(-111)-oriented monoclinic HfO2 after surface hydroxylation (2.3 × 10¹⁴ terminal and 2.3 × 10¹⁴ bridging OH groups/cm²), Cl atom (in Cl5Si2; bonded to Si, and to Hf of the surface; one of 2 alike) of the adsorbed product of the step O-H* + Si2Cl6 → O-Si(SiCl3)Cl2* + HCl (SiCl3 = trichlorosilyl), surface concentration Γ = 0.76 nm⁻²; HSE06 ΔSCF on r²SCAN+rVV10 geometries (remark: its lab check passed, but had no case like this; the product may have lower forms); Cl 2p3/2 binding energy (referenced to the vacuum level of the adsorbate-free surface, calibrated to one measured line) 204.05 eV
amorphous SiO2 bearing 4.1 OH groups per square nanometer, Cl atom (in AlCl2; bonded to Al; accepting 2 H bonds from O) of the adsorbed product of the step O-H* + AlCl3 → O-AlCl2* + HCl, surface concentration Γ = 0.69 nm⁻²; r²SCAN ΔSCF on r²SCAN+rVV10 geometries (remark: its lab check passed, but had no case like this; one small patch, and a learned potential made the glass; the surface is metastable, as it has a lower form; the product may have lower forms); Cl 2p3/2 binding energy (referenced to the vacuum level of the adsorbate-free surface, calibrated to one measured line) 205.46 eV
bare Ru(0001) surface, Cl atom (bonded to W, and to 2 Ru of the surface; one of 2 alike) of intact adsorbed WCl5, surface concentration Γ = 0.99 nm⁻²; r²SCAN ΔSCF on r²SCAN+rVV10 geometries (remark: its lab check passed, but had no case like this; at best metastable, as a reacted form is lower); Cl 2p3/2 binding energy (referenced to the Fermi level, calibrated to one measured line) 198.92 eV
hydroxylated α-Al2O3(0001), with 15.3 bridging OH per nm², Cl atom (bonded to Hf; accepting an H bond from O; one of 4 alike) of intact adsorbed HfCl4, coverage 0.73 per nm²; HSE06 ΔSCF on r²SCAN+rVV10 geometries (remark: its lab check passed, but had no case like this); Cl 2p3/2 binding energy (referenced to the vacuum level of the adsorbate-free surface, calibrated to one measured line) 202.09 eV
p(2×1)-O/Mo(110) (0.5 ML, threefold hollow), Cl atom (in Cl4Si2; bonded to Si; one of 4 alike) of reacted Si2Cl6 (split into Cl4Si2 (on O) and 2 × Cl (on Mo)), surface concentration Γ = 0.89 nm⁻²; RPBE ΔSCF on r²SCAN+rVV10 geometries (remark: its lab check passed, but had no case like this; other products may be lower); Cl 2p3/2 binding energy (referenced to the Fermi level, calibrated to one measured line) 200.02 eV